DFT results

CoNiInSb (space group P21, monoclinic), (100)-oriented surface, film thickness 19.4 Å by WC -> N(E) within ~0.2 eV of EF 0.691 states/eV per atom
Ga3N2As (space group P3m1) by r2SCAN+SOC -> N(E) within ~0.4 eV of EF 0.080 states/eV per atom
BaPtTe (space group P63/mmc, hexagonal), (11-20)-oriented surface, film thickness 9.2 Å by WC (remark: doubtful: it includes the strain energy of another functional's geometry) -> surface energy γ 0.62 J m-2
SrZrO3 (space group Pnma), In substituting for Sr, 1 in 8 by DD-PBE0 -> calculated largest eigenvalue gap in the neighborhood of the Fermi level 2.450 eV, calculated electronic gap between occupied and empty levels 2.123 eV, cell spin magnetic moment 1 μ_B, largest single-site spin moment (m_max) 0.234 μ_B